Q: What does DFT-PBEsol give for FePdS₂ [P-6m2, no. 187]?
A: The formation energy per atom is -0.35 eV/atom.